Within r²SCAN, C on Zn's site in Zn4SeS3 in P-43m (an ordered alloy) is found to have a distance from the C atom to its nearest neighbour, S (charge +1) of 1.78 Å, a displacement of the C atom from the lattice site (charge +1) of 0.65 Å, a distance from the C atom to its nearest neighbour, S (charge 0) of 1.55 Å, a displacement of the C atom from the lattice site (charge 0) of 2.45 Å, a distance from the C atom to its nearest neighbour, S (charge -1) of 1.59 Å and a displacement of the C atom from the lattice site (charge -1) of 2.66 Å.